Simulation summary

- Hf(MeCp)2Me(OMe) adsorbed on W(110), with half a layer of O in threefold hollows (2×1), molecular adsorbate, areal density 0.59 nm⁻²: rev-vdW-DF2 (remark: at best metastable, as a reacted form is lower in r2SCAN+rVV10) shortest adsorbate–surface C–W distance 2.34 Å